Computed values

- P21/c monoclinic phase of ZrO$_2$ with Gd dopants on 3.12% of cation sites and Ta co-dopants on 3.12%, fully relaxed, single Zr$_{30}$GdTaO$_{64}$ SQS: r2SCAN+rVV10 crystallographic density 6.060 g cm⁻³, effective polar phonon frequency 345 cm^-1
- initially clean AlN(10$\bar{1}$0) with 4.3 nm⁻² of N replaced, each by 3 F, reaction N(surface) + 3 HF(g) → 3 F(surface) + NH3(g), in-plane supercell area: 0.93 nm2: r2SCAN+rVV10 (remark: not checked against measurements; a rebuilt layer, which a real surface needn't reach) mean energy of reaction for building up this coverage from zero -5.72 eV, avg. reaction energy, initial coverage 3.2 nm⁻², final coverage as stated -4.28 eV
- monoclinic HfO$_2$ (space group P2$_1$/c), defect pair of a sulfur atom occupying an oxygen lattice site and an interstitial hydrogen atom, charge +1, at a 3-fold site of O, C1 symmetry, local vibrational mode: the 2nd highest of 2, a bend or wag of H across its bond to O: DFT (r2SCAN) harmonic frequency 907 cm^-1, harmonic LVM frequency with one ¹⁶O located 0.97 Å from the defect H replaced by ¹⁸O 904 cm^-1
- gas-phase dissociative electron attachment e⁻ + GaCl3(OMe2) → GaCl2(OMe2)⁻ (as loosely held pieces) + Cl: B2GP-PLYP-D3(BJ)//ωB97X-D3(BJ) (remark: not checked against measurements) thermodynamic energy threshold E$_{thr}$ at 0 K 1.92 eV
- Ni-terminated δ-Ni$_2$Si(100) with S substituted for one Ni atom 3.8 Å below the surface, cell edges b₀ < a₀ < c₀, S sits off the site in the optimized structure: rev-vdW-DF2 (remark: this method missed its lab check on pure metals; the clean slab may be magnetic) formation energy of substitutional S from gaseous H$_2$S, yielding H$_2$ gas and ferromagnetic bulk Ni 1.66 eV
- the sublimation Ga2(NiPr2)2H4(s) → Ga2(NiPr2)2H4(g), molecular crystal, space group C2/c, 2 formula units per primitive cell, hypothetical packing copied from the Al analogue: r2SCAN+rVV10//rev-vdW-DF2 (remark: the same calculation in rev-vdW-DF2 missed its lab check on differences between like compounds) vibrationless sublimation energy Δ$_{sub}$E at 0 K 119.2 kJ/mol, molar sublimation enthalpy Δ_subH_m(298 K) 116.1 kJ/mol
- 3C-SiC, cadmium atom occupying a silicon lattice site: DD-RSH-CAM charge-state transition level (+/0) referenced to the VBM 0.80 eV, charge-state transition level (+/0) under the CBM 1.65 eV, charge-state transition level (0/-) referenced to the VBM 1.21 eV, charge-state transition level (0/-) under the CBM 1.23 eV, charge-state transition level (-/2-) referenced to the VBM 1.66 eV, charge-state transition level (-/2-) under the CBM 0.78 eV
- cubic TiN (space group Fm$\bar{3}$m), (3 3 1)-oriented surface, unreconstructed stepped surface with N-terminated (111) terraces, edge termination favoured by PBEsol at midpoint chemical potentials, minimum coordination number 3 (on N), N-deficient by 0.67 atoms per period vs. bulk and terraces: r2SCAN+rVV10 on rescaled PBEsol geometries (remark: not checked against measurements) WF 4.21 eV; vs measured: TiN (Fm-3m): work function 3.74 eV
- OH/H-terminated Si(100)-(2×1) (one of each per dimer, all OH on the same side of the dimer row), band of the Si-H stretch of SiH bonded to three Si (2 modes per cell) at the reacting site after the step O-H* + MoO2Cl2 → O-MoO2Cl* + HCl, slab model with a cell area of 1.2 nm²: r2SCAN+rVV10 (remark: not checked against measurements; this method's intensities are noisy on Si and Ge, and weak ones by twofold or more; the product may have lower forms) IR intensity per cell with the field normal to the surface 22 km/mol
- thiophene adsorbed on bare Cu2O(111), intact molecule, surface coverage 0.81 nm^-2: rev-vdW-DF2//r2SCAN+rVV10 (remark: not checked against measurements) adsorption energy (negative if bound) -1.15 eV
- wurtzite AlN with Mg on 25% of the cation sites and Ta on 12.5% of the cation sites, (0001) film at -2% biaxial strain, one quasi-random Al30Mg12Ta6N48 cell, single domain: DFT-PBEsol (remark: not checked against measurements) stiffness matrix element C11 306 GPa, stiffness matrix element C12 143 GPa, stiffness matrix element C13 111 GPa, stiffness matrix element C33 263 GPa, stiffness matrix element C44 75 GPa
- isolated Mg⁰–Pt⁰ atom pair, lowest unrestricted SCF solution located: scalar-relativistic r2SCAN expectation value of S² at a separation of 2 Å 0.00, expectation value of S² at a separation of 2.2 Å 0.30
- loss of one I atom from adsorbed MoOI$_3$ to the Mo(321) surface, leaving MoOI$_2$* and I*: optB88-vdW//rev-vdW-DF2 (remark: the same calculation in rev-vdW-DF2 missed its lab check; a pose with a barely broken bond is lower; the barrier may be too low, as DFT didn't follow the whole path) forward barrier E$_a$,fwd, referenced to the adsorbed reactant 0.05 eV
- Si vacancy on the Pd-terminated (10$\bar{1}$1) surface of Fe$_2$P-type Pd$_2$Si, bulk-truncated surface, most stable termination: DFT (r2SCAN) (remark: not checked against measurements; the vibrations may not be converged with the k-points; a lower path may exist; a lower form of the defect may exist; the crystal distorts easily, so it may depend on the cell; may be far off, as the crystal is nearly unstable) Vineyard prefactor for hopping along [010] 21 THz
- amorphous ternary oxide containing indium and gallium in a mole ratio of 2 to 1, Ga atom (bonded to 4 O; 2.77 Å from the defect) at an O vacancy holding one H (charge -1; as H on metal; the missing O was bonded to 3 In and 1 Ga; nearest metals In at 1.7 Å, Ga at 2.2 Å, In at 2.2 Å, Ga at 2.5 Å and Ga at 3.5 Å): LAK on r2SCAN geometries (remark: such values missed their lab check; a learned potential made the glass; metals trap two of the electrons, and in HSE06 such forms are almost never as stable as charge +1; the sign means little, as η is near 1) ⁷¹Ga C_Q -14.7 MHz
- loss of one O atom from adsorbed WOI to the W(110) surface, leaving WI* and O*: harmonic transition-state theory on RPBE//rev-vdW-DF2 log10 k$_f$(200 °C) in s⁻¹ 1.2, log10 k$_f$(300 °C) in s⁻¹ 3.1, log10 k$_f$(400 °C) in s⁻¹ 4.5
- hydrolysis of the Sn–O bond in the SnO$_2$ cluster model Sn(OH)$_2$F-OSn(OH)$_3$ by H2O in aqueous solution, hydrolysis in pure water, 3 additional explicit water molecules: PBE0-D3(BJ)/SMD//B3LYP-D4 (remark: this method missed its lab check; the metal has fewer neighbors than in many solids, so may react far more easily than its film; the metal may hold too few waters; ωB97M-V's barriers on metals are below measured ones; forms with a further bridge, which can be much lower, were left out) ΔG‡(25 °C, largest rise from reactants or any earlier minimum) 39.2 kJ/mol, log10 of the per-bond transition state theory rate in s⁻¹ at 25 °C in pure H2O 5.9
- gas-phase ion-pair formation e⁻ + SnMe2(vinyl) → SnMe(vinyl)⁺ + CH3⁻ + e⁻: ωB97M-V//ωB97X-D3(BJ) (remark: not checked against measurements) thermodynamic energy threshold E$_{thr}$ at 0 K 9.24 eV
- gas-phase ion-pair formation e⁻ + Ru(EtCp)Et(CO) → Ru(EtCp)(CO)⁺ + C2H5⁻ + e⁻: ωB97M-V//ωB97X-D3(BJ) (remark: not checked against measurements) thermodynamic energy threshold E$_{thr}$ at 0 K 9.40 eV
- Cs/1T-PtSe$_2$ monolayer with one upper-face Se monovacancy (one Cs atom, no substrate), adsorption from the upper side, 47 sheet atoms per supercell: HSE06+rVV10 on r2SCAN+rVV10 geometries E$_{HOMO}$ − E$_{vac}$ (atom side) -4.55 eV, E$_{LUMO}$ − E$_{vac}$ (atom side) -3.73 eV
- polar orthorhombic (Pca21) ZrO2 with La on 6.25% of the cation sites and compensating vacancies on 1.56% of the O sites, (111) film at +2% biaxial strain, one quasi-random Zr30La2O63 cell: HSE06 on r2SCAN+rVV10 geometries (remark: not checked against measurements) theoretical VBM–CBM gap (counting any defect levels) 4.95 eV
- amorphous InGaZnO4, O atom (bonded to 3 In; 3.08 Å from the defect) at an O vacancy (charge 0; the missing O was bonded to 3 In and 1 Zn; nearest metals In at 1.3 Å, In at 2.1 Å, Zn at 2.2 Å, In at 2.9 Å and Ga at 3.0 Å): DFT (r2SCAN) (remark: such values missed their lab check; a learned potential made the glass) ¹⁷O quadrupolar coupling constant C_Q 4.68 MHz, electric field gradient asymmetry parameter 0.16
- B-Nb2O5 (space group C2/c), As on O's site, on the 8f site with 2 Nb neighbours at a mean 1.94 Å: DFT (r2SCAN) Bader charge of the As atom in charge state +5 1.88 e, Bader charge of the As atom in charge state +3 1.08 e, Bader charge of the As atom in charge state -1 -0.45 e
- beta-ZrF$_4$ (100), reaction Zr* + 4 F* + 3 SiI4(g) → Zr vacancy + ZrFI3(g) + 3 SiFI3(g) at a top Zr atom (originally bonded to 6 F), in-plane supercell area: 1.54 nm2: r2SCAN+rVV10 (remark: this method missed its lab check on which materials etch) overall reaction energy per removed atom 2.62 eV
- the gas-phase reaction TeCl → Te + Cl: PBE0-D3(BJ) (remark: spin-orbit coupling is treated only roughly) Te-Cl bond distance to the departing ligand in the reactant complex 2.310 Å, total WMBO to the leaving ligand 1.04, relaxed force constant of the bond that breaks 254 N/m, Bader charge of the leaving ligand in the reactant -0.44 e, non-ZPE-corrected dissociation energy to fragments in their unrelaxed geometries 277 kJ/mol
- amorphous Ga-Zn oxide (Ga:Zn = 1:2), O atom (bonded to 1 Ga and 3 Zn; 2.63 Å from the defect) at an O vacancy holding two H (charge +2; as one H on metal and a hydroxyl; the missing O was bonded to 1 Ga and 3 Zn; nearest metals Ga at 1.9 Å, Zn at 1.9 Å, Zn at 2.1 Å, Zn at 2.8 Å and Zn at 3.3 Å): LAK on r2SCAN geometries (remark: such values missed their lab check; a learned potential made the glass) ¹⁷O quadrupolar coupling constant C_Q -2.06 MHz
- amorphous SiO2 with 4.1 OH per nm², reaction O-[C6H15Si]* + MoO2Cl2 → O-MoOCl2(O[C6H15Si])* at a full inhibitor layer of butyl(dimethylamino)dimethylsilane (bound by SiMe2(nBu)(NMe2) + H* → SiC6H15* + C2H7N; 2.1 per nm²), 1.45 nm² cell, gas at 10 Pa: transition-state theory on rev-vdW-DF2//r2SCAN+rVV10 (remark: not checked against measurements; one patch of a glass that a learned potential made; the product can fall back, so it assumes a further step that takes 1 s; the slab has a lower form; with estimated vibrations) log10 of the net turnover frequency in s⁻¹ at 250 °C, neglecting competing reactions -14.9, log10 of the net turnover frequency in s⁻¹ at 400 °C, neglecting competing reactions -11.7, log10 of the net turnover frequency in s⁻¹ at 550 °C, neglecting competing reactions -11.1
- gaseous Cu(acac)(N2)⁺, doublet, cation of: (acetylacetonato)(dinitrogen)copper: ωB97X-D3(BJ) length of the shortest bond between central Cu and ligand O 2.028 Å, longest Cu(center)–O(ligand) distance 2.039 Å, distance from the copper centre to a ligand nitrogen atom 1.910 Å, N-Cu-O bond angle (min.) 134 deg, max. bond angle N-Cu-O 137 deg, ∠O–Cu–O 89 deg
- the reaction CH3CH(CH2)OH* → CH3CH(CH)OH* + H* on Rh(111): optB88-vdW//rev-vdW-DF2 (remark: the same calculation in rev-vdW-DF2 missed its lab check) forward barrier E$_a$,fwd, referenced to the adsorbed reactant 0.45 eV
- amorphous Ta$_2$O$_5$ with 4.7 OH/nm², (1-ethyl-1,4-cyclohexadiene)(ethylbenzene)ruthenium adsorbed, at a gas pressure of 10 Pa, in a 1.27 nm² simulation cell: transition-state theory on HSE06-D3(BJ)//r2SCAN+rVV10 (remark: not checked against measurements; one patch of a glass that a learned potential made; the slab has a lower form) common logarithm of the fraction of sites occupied by the intact molecule at equilibrium at 250 °C, disregarding reactions -0.1
- GaF3(01-12) at its fivefold site, reaction Ga* + 3 F* + HNMe2(g) → Ga vacancy + GaF2(NMe2)(g) + HF(g) at a top Ga atom (originally bonded to 5 F), 2.01 nm² cell: HSE06-D3(BJ)//r2SCAN+rVV10 (remark: r2SCAN+rVV10 missed its lab check on which materials etch) overall reaction energy per removed atom 4.42 eV
- aqueous [Sn(C6H5N3)(OH)(H2O)2]⁺, distorted seesaw, singlet, ligand bound by 1 ring N, protonated at ring N; ligand, in any protonation state: benzotriazole: B3LYP-D4/C-PCM with no outer waters highest vibrational wavenumber in the harmonic approximation 3818 cm^-1